formula; case; theory; remark; ΔEB(Co 2p3/2) relative to the substrate line [eV]
adsorbate-free Co (0001) facet; "surface Co atom (bonded to 9 Co, and to Mo of the adsorbate; 0.2 Å below the adsorbate-free surface's top heavy atom) beside the adsorbed product of the step MoF6 → MoF5* + F*, at a coverage of 1.19/nm²"; RPBE ΔSCF on r2SCAN+rVV10 geometries; "its lab check passed, but had no case like this; the product may have lower forms; about the mean of a spin-split line"; -0.12